Calculated properties

formula & symmetry & case & method & energy of disordered spins above the order [meV per spin] & share of their size that disordered spins keep [%] & change of pressure as the spins disorder [GPa] \\
\hline
Mg$_2$NiCo$_2$Se$_5$ & P-4m2, tetragonal & transition: Néel & PBE & 38 & 100 & 0.0 \\